Crystal  Symmetry  Theory  Average atomic basin volume of zinc from Bader analysis [Å3]  Average atomic basin volume of iron from Bader analysis [Å3]  Average atomic basin volume of phosphorus from Bader analysis [Å3]  Average atomic basin volume of oxygen from Bader analysis [Å3]
triclinic Zn3Fe9P8O32  P-1, No. 2  r2SCAN+U  9.4  10.3  2.8  14.3